Calculated properties

| Crystal | Space group | Case | Method | Remark | Result |
|---|---|---|---|---|---|
| wurtzite AlN | P63mc | P on N's site, charge +3, spin 1/2, about C1 symmetry | DFT-HSE06 | a lower, rearranged state exists | summed spin population Σρ(Al) 0.14 electrons; summed spin population Σρ(N) 0.33 electrons; summed spin population Σρ(P) 0.53 electrons |
| α-Al$_2$O$_3$ | R-3c, no. 167 | antimony substitutional on aluminum, defect charge -3, electron spin 1/2, point symmetry ~C1 | DFT-HSE06 | this charge is never the stable one | summed spin population Σρ(Al) 0.13 electrons; summed spin population Σρ(O) 0.46 electrons; summed spin population Σρ(Sb) 0.41 electrons |
| hexagonal La$_2$O$_3$ | P-3m1, no. 164 | aluminum substitutional on lanthanum, +1 charge state, S = 1/2, symmetry close to Cs | DFT-HSE06 | - | summed spin population Σρ(Al) 0.00 electrons; summed spin population Σρ(La) -0.01 electrons; summed spin population Σρ(O) 1.01 electrons |
| Si | - | aluminum at a substitutional site adjacent to gold at a substitutional site, +1 charge state, S = 1/2, symmetry close to Cs | PBEsol on HSE06 geometries | - | summed spin population Σρ(Al) 0.02 electrons; summed spin population Σρ(Au) 0.11 electrons; summed spin population Σρ(Si) 0.87 electrons |
| α-quartz SiO$_2$ | P3$_2$21, no. 154 | aluminum substitutional on silicon adjacent to a copper interstitial, defect charge +1, electron spin 1/2, point symmetry ~C1 | r2SCAN on HSE06 geometries | - | summed spin population Σρ(Al) 0.00 electrons; summed spin population Σρ(Cu) 0.68 electrons; summed spin population Σρ(O) 0.31 electrons; summed spin population Σρ(Si) 0.00 electrons |
| 4H-SiC | P63mc | Al on Si's site next to a vacancy of C, 4H polytype, charge 0, spin 1/2, on the hexagonal site of C and the quasi-cubic site of Si, about Cs symmetry | DFT-HSE06 | - | summed spin population Σρ(Al) 0.02 electrons; summed spin population Σρ(C) 0.25 electrons; summed spin population Σρ(Si) 0.72 electrons |
| beta-Ga$_2$O$_3$ | C2/m, no. 12 | aluminum substitutional on gallium adjacent to a gallium monovacancy, charge -1, spin 1, on the Ga site with 4 O at a mean 1.84 Å and the Ga site with 4 O at a mean 1.84 Å, about C2h symmetry | r2SCAN on HSE06 geometries | - | summed spin population Σρ(Al) 0.00 electrons; summed spin population Σρ(Ga) -0.04 electrons; summed spin population Σρ(O) 2.04 electrons |
| monoclinic HfO$_2$ | - | aluminum substitutional on hafnium, charge state +1, total spin 1, approximate point group C1 | r2SCAN on HSE06 geometries | a lower, rearranged state exists | summed spin population Σρ(Al) -0.01 electrons; summed spin population Σρ(Hf) -0.06 electrons; summed spin population Σρ(O) 2.07 electrons |
| ordered Hf$_{0.5}$Zr$_{0.5}$O$_2$ | Pc, no. 7 | aluminum substitutional on zirconium, polar orthorhombic polymorph, (001) planes occupied alternately by hafnium and zirconium, defect with net charge 0, electron spin 1/2 and symmetry close to C1 | DFT-HSE06 | a lower, rearranged state exists | summed spin population Σρ(Al) -0.01 electrons; summed spin population Σρ(Hf) -0.01 electrons; summed spin population Σρ(O) 1.03 electrons; summed spin population Σρ(Zr) -0.01 electrons |
| ZnO | - | aluminum substitutional on zinc adjacent to a zinc monovacancy, defect charge 0, electron spin 1/2, point symmetry ~C1 | r2SCAN on HSE06 geometries | - | summed spin population Σρ(Al) 0.00 electrons; summed spin population Σρ(O) 0.92 electrons; summed spin population Σρ(Zn) 0.08 electrons |
| beta-Si$_3$N$_4$ | P6$_3$/m, no. 176 | aluminum substitutional on silicon adjacent to a nitrogen monovacancy, defect charge +1, S = 1/2, N position (3 × Si, d$_{avg}$ = 1.73 Å), ~Cs point symmetry | PBEsol on HSE06 geometries | this charge is never the stable one | summed spin population Σρ(Al) 0.09 electrons; summed spin population Σρ(N) 0.38 electrons; summed spin population Σρ(Si) 0.53 electrons |
| GaN | - | aluminum substitutional on gallium adjacent to a gallium monovacancy, defect charge -2, electron spin 1/2, point symmetry ~C1 | DD-PBE0 on HSE06 geometries | - | summed spin population Σρ(Al) 0.00 electrons; summed spin population Σρ(Ga) -0.01 electrons; summed spin population Σρ(N) 1.01 electrons |